## aluminum substituting for gallium together with added hydrogen near the amorphous Al$_{2}$O$_{3}$/amorphous InGa$_{3}$Zn$_{2}$O$_{8}$ interface, 2.1 Å into the amorphous InGa3Zn2O8 from interface 1
HSE06 results
remark: one site in one model; not checked against measurements
binding energy (positive if bound) relative to interstitial H 5.5 Å into the amorphous InGa$_{3}$Zn$_{2}$O$_{8}$, Fermi level at the VBM of amorphous InGa$_{3}$Zn$_{2}$O$_{8}$: -0.07 eV
E$_{B}$, positive when bound, relative to interstitial H 5.5 Å deep in amorphous InGa$_{3}$Zn$_{2}$O$_{8}$, E$_{F}$ at the centre of the amorphous InGa$_{3}$Zn$_{2}$O$_{8}$ gap: -0.07 eV
E$_{B}$, positive when bound, relative to interstitial H 5.5 Å deep in amorphous InGa$_{3}$Zn$_{2}$O$_{8}$, E$_{F}$ = E$_{CBM}$ of amorphous InGa$_{3}$Zn$_{2}$O$_{8}$: -0.07 eV